InGaZnO₄ in the amorphous phase, O atom (bonded to 2 In, 1 Ga and 1 Zn at 1.95 to 2.27 Å), non-defective cell, melt-quench realization 6
functional: HSE06 on r²SCAN geometries
remark: such values missed their lab check; a learned potential made the glass
¹⁷O NMR quadrupolar coupling parameter C_Q: 1.63 MHz